First-principles data

[RPBE] C-segregated Mo(001)/TiN(001) coincidence interface, one impurity atom per 0.79 nm², near-coincidence match of 8:9 surface cells, in-plane rotation 45°, misfit accommodated by straining TiN -0.7% and -0.7% (remark: the same calculation in r2SCAN missed its lab check; an idealized interface, with no sites tried inside the TiN): Rice-Wang ΔW_sep per solute, solute retained on the cleaved TiN surface (< 0 embrittling) = 2.90 eV
[GGA-PBEsol] Al at the coincidence interface of Cu(001) with TiN(001), one solute atom per 0.83 nm², matched at 13:9 surface cells, rotated by 33.7°, TiN strained by 1.5% and 1.5% (remark: the same calculation in r2SCAN missed its lab check; an idealized interface, with no sites tried inside the TiN): Rice-Wang strengthening energy per solute atom (positive = strengthening, negative = embrittling), solute remaining on the Cu surface = 0.10 eV
[RPBE] In at the Σ5 (001) twist grain boundary in fcc Cu, one solute atom per 0.64 nm² (remark: only its sign in r2SCAN was checked against measurements): effect of solute on work of separation, per solute atom, Rice-Wang (positive = cohesion-enhancing, negative = embrittling), ground-state solute site on either fracture surface = -0.44 eV
[r²SCAN] zirconium at the coincidence interface joining Ru(0001) to β-Si3N4(0001), one impurity atom per 1.58 nm², near-coincidence match of 25:3 surface cells, in-plane rotation 30°, misfit accommodated by straining Si3N4 2.6% and 2.6% (remark: this method missed its lab check; an idealized interface, with no sites tried inside the Si3N4; includes a transfer of charge that parted faces wouldn't have): Rice-Wang ΔW_sep per solute, solute retained on the cleaved Si3N4 surface (< 0 embrittling) = 0.93 eV, change in Griffith work of interfacial separation due to the solute, per unit area, solute on the Si3N4 free surface after cleavage = 0.09 J m-2
[r²SCAN] Ti at the Σ3 (112)[1-10] symmetric tilt grain boundary in bcc Mo, one solute atom per 0.73 nm² (remark: only its sign was checked against measurements): effect of solute on work of separation, per solute atom, Rice-Wang (positive = cohesion-enhancing, negative = embrittling), ground-state solute site on either fracture surface = -0.13 eV, change in the Griffith work of interfacial separation due to the solute (most stable site on either fracture surface) = -0.03 J m-2
[GGA-PBEsol] S substituting for Ni at the metastable form of the coincidence interface of Si-terminated NiSi2(111) with O-terminated α-quartz SiO2(0001), one solute atom per 0.88 nm², matched at 7:4 surface cells, rotated by 19.1°, SiO2 strained by 2.4% and 2.4% (remark: the same calculation in r2SCAN missed its lab check; an idealized interface, with no sites tried inside the SiO2; the partner has distorted; the clean interface may be only metastable; the fracture surfaces are metastable; the conductor would break within itself first; the bare oxygen-rich face may have a lower form): Rice-Wang ΔW_sep per solute, solute retained on the cleaved NiSi2 surface (< 0 embrittling) = -1.44 eV
[RPBE] Cl segregated to the coincidence interface between Mo(110) and body-centered cubic Ta(110), areal solute density 1/0.63 nm⁻², commensurate 9:8 surface cells, θ = 19.5°, ε(Ta) = 1.1%, 1.1% (remark: the same calculation in r2SCAN missed its lab check; an idealized interface, with no sites tried inside the Ta; an atom of the conductor has entered the other material): Rice-Wang strengthening energy per solute atom (positive = strengthening, negative = embrittling), solute remaining on the Ta surface = -5.71 eV
[GGA-PBEsol] interfacial Ti in the Mo(110)/N-TaN(0001) coincidence interface (N-terminated TaN, WC structure type), one impurity atom per 1.05 nm², near-coincidence match of 15:14 surface cells, in-plane rotation 0.4°, misfit accommodated by straining TaN 1.4% and -0.7% (remark: the same calculation in r2SCAN missed its lab check; an idealized interface, with no sites tried inside the TaN; the fracture surfaces are metastable): Rice-Wang ΔW_sep per solute, solute retained on the cleaved TaN surface (< 0 embrittling) = -2.39 eV
[rev-vdW-DF2] Cl substituting for Ti at the coincidence interface of C54 TiSi2(001) with two sheets of graphene, one solute atom per 0.59 nm², matched at 1:4 surface cells, rotated by 0.1°, graphene strained by -2.8% and -3.4%, with a the shortest axis and c the longest (remark: the same calculation in r2SCAN missed its lab check; an idealized interface, with no sites tried inside the graphene; a lower, rearranged form isn't counted): Rice-Wang ΔW_sep per solute, solute retained on the cleaved TiSi2 surface (< 0 embrittling) = -1.44 eV
[GGA-PBEsol] Co replacing Cu at the (112)[1-10] STGB in θ-CuAl2, areal solute density 1/0.83 nm⁻² (remark: not checked against measurements; the fracture surfaces are metastable): ΔW_sep per solute atom (Rice-Wang), as-cleaved solute site, negative for embrittlement = 0.75 eV
[GGA-PBEsol] substitutional S on the Ru site at the RuAl(110)/Ti(0001) coincidence interface, areal solute density 1/1.26 nm⁻², commensurate 10:18 surface cells, θ = 5.3°, ε(Ti) = -2.2%, -4.2% (remark: the same calculation in r2SCAN missed its lab check; an idealized interface, with no sites tried inside the Ti; the conductor would break within itself first): Rice-Wang ΔW_sep per solute, solute retained on the cleaved RuAl surface (< 0 embrittling) = -1.37 eV
[GGA-PBEsol] F segregant at the coincidence interface between Cu(111) and β-Si3N4(0001), one impurity atom per 0.50 nm², near-coincidence match of 9:1 surface cells, in-plane rotation 0°, misfit accommodated by straining Si3N4 -0.3% and -0.3% (remark: the same calculation in r2SCAN missed its lab check; an idealized interface, with no sites tried inside the Si3N4; the conductor would break within itself first; the fracture surfaces are metastable): Rice-Wang strengthening energy per solute atom (positive = strengthening, negative = embrittling), solute remaining on the Cu surface = -0.54 eV